{"compound": "Eu2 O12 S3", "space_group": "C2, no. 5", "method": "DFT-r2SCAN", "magnetic moment [Bohr magnetons per atom]": 0.71}
{"compound": "B1 Cs1 H4 O4", "space_group": "P4/n, no. 85", "method": "DFT-PBE", "magnetic moment [Bohr magnetons per atom]": 0.00}
{"compound": "Br6 Mo1 Rb3", "space_group": "P6_322, no. 182", "method": "r²SCAN+rVV10", "ρ [g/cc]": 3.19, "E_hull (compound itself excluded from the hull) [meV/atom]": 86, "E_coh [eV atom⁻¹]": 3.19, "DOS at EF [per eV per atom]": 0.00}
{"compound": "Be4 Gd7 La1 O16", "space_group": "P1, no. 1", "method": "DFT-r2SCAN", "ρ [g/cc]": 7.83, "E_hull (compound itself excluded from the hull) [meV/atom]": 42, "E_coh [eV atom⁻¹]": 6.78}